{"formula": "As dangling bond (backed by one Al, one Ga and one In) with added OH near the interface of Al2O3 on As-terminated In0.5Ga0.5As(001)", "case": "1.1 Å deep in In0.5Ga0.5As, interface 1, top As-terminated In0.5Ga0.5As(001)/Al2O3 interface", "xc": "HISS", "remark": "one site in one model; the site was built around H, so may be tight; a lower structure may be missing; the passivant doesn't stay bonded at the defect; the defect moves or rebonds away from this site; not checked against measurements", "energy released on binding a free OH radical (positive if bound), charge 0 throughout [eV]": 4.18, "binding energy of OH (positive for bound) referenced to the free OH radical, E_F at the valence-band maximum of In0.5Ga0.5As [eV]": 3.51, "E_b (>0 bound, free OH radical reference) at midgap E_F of In0.5Ga0.5As [eV]": 3.93, "binding energy relative to the gas-phase OH radical (positive when bound), Fermi energy at the CBM of In0.5Ga0.5As [eV]": 4.11}